First-principles data

Calculations on Ni3Ga (Pm-3m) with MACE-MPA-0 (machine-learned potential) (remark: without LO-TO splitting) yield a highest-frequency Γ mode without LO–TO splitting of 252 1/cm.